Formula & System & Method & Remark & Energy with respect to 0.25 rutile TiO$_{2}$ + 0.75 rutile GeO$_{2}$ [meV per formula unit] \\
\hline
periodic stack of TiO$_{2}$ and GeO$_{2}$ (100) layers sharing one rutile lattice & alternating 1 and 3 cation planes, zero stress & DFT (PBEsol) & not checked against measurements & 3.5 \\